First-principles data

We ran SCAN on Sr$_{2}$ZrHfO$_{6}$ (Pmm2) and found that its mean electron effective mass is 0.60 electron masses.

We ran HSE06 on tetragonal potassium hexabromostannate (P4/mnc) and found that its calculated smallest direct gap is 2.590 eV.

When a two-dimensional crystal of molybdenum trisulphide (MoS$_{3}$) (uniaxial strain ε$_{xx}$ = +1.5%, x ∥ shortest lattice vector) is calculated with r2SCAN (remark: doubtful: the cells may differ in a second way, such as a distortion that only some of them made, so their differences needn't come from the stated change), the electron affinity is 5.50 eV.

When MgZnO$_{2}$ (P3m1) (under an applied pressure of 5 GPa) is calculated with r2SCAN, the lowest optical phonon at the zone centre (negative if imaginary) is 132.3 cm⁻¹, the mean electronic relative permittivity is 3.406 and the long-wavelength refractive index (mean over directions) is 1.846.

When YScInN$_{3}$ (I4mm) is calculated with PBE (remark: doubtful), the mean electron effective mass is 0.31 electron masses.

When GaAlP$_{2}$ (R3m) (under uniaxial strain of -1.5% in the [1$\bar{1}$00] direction) is calculated with PBE, the volume is 20.7 Å³ per atom.

We ran PBE on Sn2GeSi (P-4m2) (+1% uniaxial strain along [110]) and found that its volume is 29.0 Å³ per atom.

When Mg$_{3}$Al$_{4}$ (C2/m) ((001) biaxial strain, ε = -1%) is calculated with PBE (remark: doubtful: it includes the strain energy of another functional's geometry), the energy relative to the unstrained cell is 6.900 meV/atom.

When dimanganese phosphide (Mn$_{2}$P) (P$\bar{6}$2m) (spin-unpolarized) is calculated with PBEsol, the energy relative to the ferromagnetic start is 80.28 meV per Mn atom.

We ran PET-OMat-S (machine-learned potential) on MnFePtNi$_{9}$ (P4mm) and found that its formation energy is -0.09 eV per atom.

When PtTe2 (P-3m1) is calculated with LDA, the formation energy is -0.42 eV per atom. Experiment gives it a formation enthalpy of -14 kcal/mol (298 K).

We ran PET-MAD-S 1.6 (machine-learned potential) on Ti2SiGe (C2/m) (-1.2% biaxial strain in the (001) plane) and found that its lowest optical phonon at the zone centre (negative if imaginary) is 63.97 cm⁻¹.